{"compound": "InSe2Ta4Te6", "space_group": "No. 44", "method": "r²SCAN+rVV10", "m_h* (∥ b) [m0]": 1.9, "c-axis hole effective mass [m0]": 3.9, "m*_h,a [m0]": 32}
{"compound": "CaF7HfTl", "space_group": "No. 63", "method": "HSE06 hybrid DFT", "computed bandgap [eV]": 6.7}